We ran PBE0-D3(BJ)/SMD//B3LYP-D4 on the hydrolytic Si–N bond cleavage in the silicon nitride model cluster Si(NHSiH3)2F–NHSiH3 by water with CH₃COOH assistance in the aqueous phase (3 additional explicit water molecules, 1 M etchant, associative mechanism) (remark: this method missed its lab check; ωB97M-V's Si-N barriers are far below those from measured etch rates) and found that its ΔG‡ at 25 °C (maximum rise in G from the reactants or any prior minimum) is 46.3 kJ/mol and its decadic logarithm of the Eyring–Polanyi rate per bond in s⁻¹ at 25 °C with etchant at 1 mol dm⁻³ is 4.7.
We ran LC-ωPBE-D3(BJ)/SMD//B3LYP-D4 on the aqueous Si(OSiH3)F2-OSiH3 + OH⁻ reaction (Si–O cleavage, SiO2 cluster model) (etchant 1 mol dm⁻³, 1 additional explicit solvent water, associative mechanism) (remark: this method missed its lab check; with so few waters the barrier may be far off) and found that its ΔG‡ at 25 °C (maximum rise in G from the reactants or any prior minimum) is 67.7 kJ/mol and its decadic logarithm of the Eyring–Polanyi rate per bond in s⁻¹ at 25 °C with etchant at 1 mol dm⁻³ is 0.9.
We ran ωB97M-V/SMD//B3LYP-D4 on aqueous-phase Ta–O bond scission in the Ta2O5 cluster model TaO(OH)2-OTaO(OH)2 by HO2⁻ without O–O cleavage in the anion (3 additional explicit water molecules, 1 M etchant, pathway in which the metal first binds the incoming group) (remark: this method missed its lab check; the metal has fewer neighbors than in many solids, so may react far more easily than its film; the metal may hold too few waters; ωB97M-V's barriers on metals are below measured ones; forms with a further bridge, which can be much lower, were left out) and found that its ΔG‡ at 25 °C (maximum rise in G from the reactants or any prior minimum) is 69.3 kJ/mol and its decadic logarithm of the Eyring–Polanyi rate per bond in s⁻¹ at 25 °C with etchant at 1 mol dm⁻³ is 0.7.
We ran ωB97M-V/SMD//B3LYP-D4 on the breaking of the Ti-O bond by H3PO4(aq) in titanium silicate modeled as the cluster Ti(OH)3-OSi(OH)3 (3 additional explicit water molecules, 1 M etchant, pathway in which the metal first binds the incoming group) (remark: this method missed its lab check; the metal has fewer neighbors than in many solids, so may react far more easily than its film; the metal may hold too few waters; ωB97M-V's barriers on metals are below measured ones; forms with a further bridge, which can be much lower, were left out) and found that its ΔG‡ at 25 °C (maximum rise in G from the reactants or any prior minimum) is 44.9 kJ/mol and its decadic logarithm of the Eyring–Polanyi rate per bond in s⁻¹ at 25 °C with etchant at 1 mol dm⁻³ is 4.9.
We ran ωB97M-V/SMD//B3LYP-D4 on H3O⁺-assisted cleavage of the In–N bond by HF in water for the In(NH2)2(NH3)-NHIn(NH2)2(NH3) cluster model of InN (direct mechanism without adduct formation, not the lowest-energy route found, 3 extra explicit waters, 1 mol L⁻¹ pre-associated etchant) (remark: this method missed its lab check; the metal has fewer neighbors than in many solids, so may react far more easily than its film; the metal may hold too few waters; ωB97M-V's barriers on metals are below measured ones; forms with a further bridge, which can be much lower, were left out) and found that its ΔG‡ at 25 °C (maximum rise in G from the reactants or any prior minimum) is 89.8 kJ/mol.
We ran ωB97M-V/C-PCM//B3LYP-D4 on the cleavage of the Zr–O bond by H2O2 (O–O bond retained) in water for the Zr(OH)3-OZr(OH)3 cluster model of ZrO2 (3 additional explicit water molecules, 1 M etchant, alternative to the lowest pathway found, incoming group binds to the metal first) (remark: this method missed its lab check; the metal has fewer neighbors than in many solids, so may react far more easily than its film; the metal may hold too few waters; ωB97M-V's barriers on metals are below measured ones; forms with a further bridge, which can be much lower, were left out) and found that its ΔG‡ at 25 °C (maximum rise in G from the reactants or any prior minimum) is 69.4 kJ/mol.
When the oxidation of the Si-C bond of the cluster SiF3-CH2SiH3, modelling SiC or SiCO, by aqueous CH₃COOOH (3 extra explicit H2O, [etchant] = 1 M, multistep oxidation, not the lowest path found) is calculated with r2SCAN-D4/SMD//B3LYP-D4 (remark: this method missed its lab check), the ΔG‡ at 25 °C (maximum rise in G from the reactants or any prior minimum) is 63.9 kJ/mol.
We ran ωB97M-V/SMD//B3LYP-D4 on the aqueous cleavage of the Ge-O bond of GeF3-OSi(OH)3 (a cluster model of a silicate of Ge) by HF (3 further explicit waters, etchant at 1 mol/L, a second alternative to the lowest path found, associative path) (remark: this method missed its lab check; rough, as a constrained structure stands in for a saddle) and found that its ΔG‡ at 25 °C (maximum rise in G from the reactants or any prior minimum) is 42.2 kJ/mol.
We ran ωB97M-V/C-PCM//B3LYP-D4 on the aqueous cleavage of the Si-O bond of Si(OSiH3)F2-OSiH3 (a cluster model of SiO2) by HF (2 further explicit waters, etchant at 1 mol/L, associative path) (remark: this method missed its lab check) and found that its ΔG‡ at 25 °C (maximum rise in G from the reactants or any prior minimum) is 53.8 kJ/mol and its decadic logarithm of the Eyring–Polanyi rate per bond in s⁻¹ at 25 °C with etchant at 1 mol dm⁻³ is 3.4.
When the oxidative attack of aqueous H2O2, together with NH3, on the Ge–Si bond of the SiGe model cluster GeH(SiH3)(OH)-SiH3 (3 extra explicit H2O, preassociated etchant at 1 mol/L, multistep oxidation) is calculated with ωB97M-V/C-PCM//B3LYP-D4 (remark: this method missed its lab check; ωB97M-V's barriers for Ge and SiGe are far above those from measured etch rates), the ΔG‡ at 25 °C (maximum rise in G from the reactants or any prior minimum) is 62.7 kJ/mol and the per-bond log10 TST rate (rate in s⁻¹) for 1 M preassociated etchant at T = 25 °C is 1.8.
When the aqueous cleavage of the Si-N bond of Si(NH2)F2-NHSiH3 (a cluster model of silicon nitride) by H2PO4⁻ (3 further explicit waters, etchant at 1 mol/L, an alternative to the lowest path found, associative path) is calculated with LC-ωPBE-D3(BJ)/SMD//B3LYP-D4 (remark: this method missed its lab check; the vibrations don't confirm a saddle; ωB97M-V's Si-N barriers are far below those from measured etch rates), the ΔG‡ at 25 °C (maximum rise in G from the reactants or any prior minimum) is 37.6 kJ/mol.
When the aqueous Zn(OH)(H2O)2-SeH + OH⁻ reaction (Zn–Se cleavage, ZnSe cluster model) (microsolvated by 3 additional H2O, c(etchant) = 1 mol/L, bond hydrolysis) is calculated with ωB97M-V/C-PCM//B3LYP-D4 (remark: this method missed its lab check; the metal has fewer neighbors than in many solids, so may react far more easily than its film; the metal may hold too few waters; ωB97M-V's barriers on metals are below measured ones), the ΔG‡ at 25 °C (maximum rise in G from the reactants or any prior minimum) is 41.1 kJ/mol and the decadic logarithm of the Eyring–Polanyi rate per bond in s⁻¹ at 25 °C with etchant at 1 mol dm⁻³ is 5.6.
When the aqueous cleavage of the Si-C bond of Si(OH)3-C6H5 (a cluster model of a low-k film, as made or after a plasma) by water (3 further explicit waters, in pure water, an alternative to the lowest path found, direct path with no adduct) is calculated with ωB97M-V/SMD//B3LYP-D4 (remark: this method missed its lab check), the ΔG‡ at 25 °C (maximum rise in G from the reactants or any prior minimum) is 168.5 kJ/mol.
We ran ωB97M-V/SMD//B3LYP-D4 on HF2⁻-mediated Ge–O bond cleavage in Ge(GeH3)(OH)2–OGeH3 in water, a cluster model of germanium's native oxide (3 additional explicit water molecules, 1 M etchant, associative mechanism) (remark: this method missed its lab check) and found that its ΔG‡ at 25 °C (maximum rise in G from the reactants or any prior minimum) is 41.0 kJ/mol, its decadic logarithm of the Eyring–Polanyi rate per bond in s⁻¹ at 25 °C with etchant at 1 mol dm⁻³ is 5.6 and its log k2 (Eyring, per bond, k2 in M⁻¹ s⁻¹, 25 °C, infinite dilution) is 5.6.
When the aqueous cleavage of the Si-O bond of Si(CH3)2-O in the ring Si(CH3)2O(SiH2O)3 (a cluster model of a low-k organosilicate) by acid hydrolysis with H3O⁺ (3 additional explicit water molecules, 1 M etchant, associative mechanism) is calculated with LC-ωPBE-D3(BJ)/SMD//B3LYP-D4 (remark: this method missed its lab check; probably too high, as the hydronium must stay beside the bond), the ΔG‡ at 25 °C (maximum rise in G from the reactants or any prior minimum) is 101.7 kJ/mol and the decadic logarithm of the Eyring–Polanyi rate per bond in s⁻¹ at 25 °C with etchant at 1 mol dm⁻³ is -5.0.
We ran ωB97M-V/SMD//B3LYP-D4 on the aqueous cleavage of the Si-N bond of Si(OH)3-NHSiH3 (a cluster model of silicon nitride) by HF2⁻ (6 further explicit waters, etchant at 1 mol/L, an alternative to the lowest path found, associative path) (remark: this method missed its lab check; ωB97M-V's Si-N barriers are far below those from measured etch rates) and found that its ΔG‡ at 25 °C (maximum rise in G from the reactants or any prior minimum) is 58.0 kJ/mol.
We ran ωB97M-V/C-PCM//B3LYP-D4 on Si–Si bond cleavage in the silicon cluster model Si(SiH3)3-SiH3 by HF and H3O⁺ in aqueous solution (3 further explicit waters, etchant at 1 mol/L, its parts already together, an alternative to the lowest path found, dissociative path) (remark: this method missed its lab check) and found that its ΔG‡ at 25 °C (maximum rise in G from the reactants or any prior minimum) is 195.7 kJ/mol.
When joint attack of aqueous HF and H3O⁺ on cluster-modeled low-k organosilicate (Si(OSiH3)2(CH3)-OSiH3) with Si-O bond rupture (3 explicit H2O added, c(etchant) = 1 mol/L, etchant parts already associated, a second alternative to the lowest path, associative) is calculated with LC-ωPBE-D3(BJ)/SMD//B3LYP-D4 (remark: this method missed its lab check), the ΔG‡ at 25 °C (maximum rise in G from the reactants or any prior minimum) is 91.3 kJ/mol.
We ran r2SCAN-D4/SMD//B3LYP-D4 on the aqueous cleavage of the Si-Ge bond of Si(GeH3)2(OH)-GeH3 (a cluster model of SiGe) by acid hydrolysis with H3O⁺ (3 further explicit waters, etchant at 1 mol/L, direct path with no adduct) (remark: this method missed its lab check; probably too high, as the hydronium must stay beside the bond; ωB97M-V's barriers for Ge and SiGe are far above those from measured etch rates) and found that its ΔG‡ at 25 °C (maximum rise in G from the reactants or any prior minimum) is 137.9 kJ/mol and its decadic logarithm of the Eyring–Polanyi rate per bond in s⁻¹ at 25 °C with etchant at 1 mol dm⁻³ is -11.4.
We ran r2SCAN-D4/SMD//B3LYP-D4 on the aqueous cleavage of the Mo-O bond of MoO2(OH)-OMoO2OH (a cluster model of MoO3) by H3PO4 (1 further explicit water, etchant at 1 mol/L, an alternative to the lowest path found, a path on which the metal first binds the new group) (remark: this method missed its lab check; the metal has fewer neighbors than in many solids, so may react far more easily than its film; the metal may hold too few waters; ωB97M-V's barriers on metals are below measured ones; forms with a further bridge, which can be much lower, were left out) and found that its ΔG‡ at 25 °C (maximum rise in G from the reactants or any prior minimum) is 28.9 kJ/mol.
We ran r2SCAN-D4/SMD//B3LYP-D4 on the aqueous cleavage of the Al-O bond of Al(OH)2(H2O)-OSi(OH)3 (a cluster model of a silicate of Al) by water (helped by NH3) (3 further explicit waters, etchant at 1 mol/L, hydrolysis) (remark: this method missed its lab check; the metal has fewer neighbors than in many solids, so may react far more easily than its film; the metal may hold too few waters; ωB97M-V's barriers on metals are below measured ones; forms with a further bridge, which can be much lower, were left out) and found that its ΔG‡ at 25 °C (maximum rise in G from the reactants or any prior minimum) is 68.4 kJ/mol and its decadic logarithm of the Eyring–Polanyi rate per bond in s⁻¹ at 25 °C with etchant at 1 mol dm⁻³ is 0.8.
When Ge–Si bond cleavage in Ge(SiH3)(OH)2-SiH3 (a cluster model of SiGe) by HF in aqueous solution (with 6 extra explicit water molecules and 1 M etchant, via a direct route with no adduct, other than the lowest route identified) is calculated with PBE0-D3(BJ)/SMD//B3LYP-D4 (remark: this method missed its lab check; ωB97M-V's barriers for Ge and SiGe are far above those from measured etch rates), the ΔG‡ at 25 °C (maximum rise in G from the reactants or any prior minimum) is 146.0 kJ/mol.
We ran PBE0-D3(BJ)/SMD//B3LYP-D4 on the silicon nitride wet-etch step in which two HF molecules cleave the Si-N bond of the model cluster Si(OH)F2-NHSiH3 in water (associative mechanism, 3 additional explicit waters, preformed etchant complex at 1 mol/L) (remark: this method missed its lab check; ωB97M-V's Si-N barriers are far below those from measured etch rates) and found that its ΔG‡ at 25 °C (maximum rise in G from the reactants or any prior minimum) is 40.9 kJ/mol and its per-bond log10 TST rate (rate in s⁻¹) for 1 M preassociated etchant at T = 25 °C is 5.6.
We ran LC-ωPBE-D3(BJ)/SMD//B3LYP-D4 on the aqueous cleavage of the Si-Sb bond of SiF3-SbH2 (a cluster model of antimony-doped silicon) by HF (3 extra explicit H2O, [etchant] = 1 M, associative alternative to the lowest pathway found) (remark: this method missed its lab check) and found that its ΔG‡ at 25 °C (maximum rise in G from the reactants or any prior minimum) is 60.0 kJ/mol.
When the aqueous cleavage of the Si-Si bond of Si(SiH3)3-SiH3 (a cluster model of silicon) by water (helped by NH3) (3 further explicit waters, etchant at 1 mol/L, associative path) is calculated with r2SCAN-D4/SMD//B3LYP-D4 (remark: this method missed its lab check), the ΔG‡ at 25 °C (maximum rise in G from the reactants or any prior minimum) is 107.6 kJ/mol and the decadic logarithm of the Eyring–Polanyi rate per bond in s⁻¹ at 25 °C with etchant at 1 mol dm⁻³ is -6.0.
When Mo-N scission by H3PO4 at an oxidized Mo nitride surface (aqueous, cluster model MoO2(OH)-NHMoO2OH) (3 additional explicit water molecules, 1 M etchant, alternative to the lowest pathway found, incoming group binds to the metal first) is calculated with r2SCAN-D4/SMD//B3LYP-D4 (remark: this method missed its lab check; rough, as a constrained structure stands in for a saddle; the metal has fewer neighbors than in many solids, so may react far more easily than its film; the metal may hold too few waters; ωB97M-V's barriers on metals are below measured ones; forms with a further bridge, which can be much lower, were left out), the ΔG‡ at 25 °C (maximum rise in G from the reactants or any prior minimum) is 20.6 kJ/mol.
When cleavage of Si-O in Si(CF3)(OH)2-OSiH3 by HF in water, Si(CF3)(OH)2-OSiH3 being a cluster model of either a low-k film or a silane monolayer (3 additional explicit water molecules, 1 M etchant, associative mechanism) is calculated with r2SCAN-D4/SMD//B3LYP-D4 (remark: this method missed its lab check), the ΔG‡ at 25 °C (maximum rise in G from the reactants or any prior minimum) is 24.5 kJ/mol and the decadic logarithm of the Eyring–Polanyi rate per bond in s⁻¹ at 25 °C with etchant at 1 mol dm⁻³ is 8.5.
We ran ωB97M-V/C-PCM//B3LYP-D4 on the aqueous cleavage of the Si-N bond of SiF3-N(CH3)2 (a cluster model of SiCN) by HF with H3O⁺ (3 further explicit waters, etchant at 1 mol/L, its parts already together, an alternative to the lowest path found, associative path) (remark: this method missed its lab check; ωB97M-V's Si-N barriers are far below those from measured etch rates) and found that its ΔG‡ at 25 °C (maximum rise in G from the reactants or any prior minimum) is 77.0 kJ/mol.
We ran r2SCAN-D4/SMD//B3LYP-D4 on NH3-assisted hydrolysis of the Ge–Si bond in the SiGe cluster model Ge(SiH3)3-SiH3 in aqueous solution (1 M etchant, +3 explicit H2O, direct reaction, no adduct formed) (remark: this method missed its lab check; ωB97M-V's barriers for Ge and SiGe are far above those from measured etch rates) and found that its ΔG‡ at 25 °C (maximum rise in G from the reactants or any prior minimum) is 173.0 kJ/mol and its decadic logarithm of the Eyring–Polanyi rate per bond in s⁻¹ at 25 °C with etchant at 1 mol dm⁻³ is -17.5.
When the aqueous cleavage of the Y-O bond of Y(OH)2(H2O)-OSi(OH)3 (a cluster model of a silicate of Y) by HF with H3O⁺ (3 further explicit waters, etchant at 1 mol/L, its parts already together, a path on which the metal first binds the new group) is calculated with ωB97M-V/SMD//B3LYP-D4 (remark: this method missed its lab check; the metal has fewer neighbors than in many solids, so may react far more easily than its film; the metal may hold too few waters; ωB97M-V's barriers on metals are below measured ones; forms with a further bridge, which can be much lower, were left out), the ΔG‡ at 25 °C (maximum rise in G from the reactants or any prior minimum) is 46.2 kJ/mol and the per-bond log10 TST rate (rate in s⁻¹) for 1 M preassociated etchant at T = 25 °C is 4.7.
We ran LC-ωPBE-D3(BJ)/SMD//B3LYP-D4 on hydrolytic Si–N scission by the acid H3O⁺(aq) in a SiF3-NHSiF3 cluster representing silicon nitride (3 additional explicit water molecules, 1 M etchant, associative mechanism) (remark: this method missed its lab check; probably too high, as the hydronium must stay beside the bond; ωB97M-V's Si-N barriers are far below those from measured etch rates) and found that its ΔG‡ at 25 °C (maximum rise in G from the reactants or any prior minimum) is 45.6 kJ/mol and its decadic logarithm of the Eyring–Polanyi rate per bond in s⁻¹ at 25 °C with etchant at 1 mol dm⁻³ is 4.8.
When Ge–Ge bond scission by HF2⁻ in water for the germanium model cluster GeH2(GeH3)–GeH3 (no additional explicit waters, 1 M etchant, direct pathway without adduct formation) is calculated with ωB97M-V/C-PCM//B3LYP-D4 (remark: this method missed its lab check; with so few waters the barrier may be far off; ωB97M-V's barriers for Ge and SiGe are far above those from measured etch rates), the ΔG‡ at 25 °C (maximum rise in G from the reactants or any prior minimum) is 130.2 kJ/mol and the decadic logarithm of the Eyring–Polanyi rate per bond in s⁻¹ at 25 °C with etchant at 1 mol dm⁻³ is -10.0.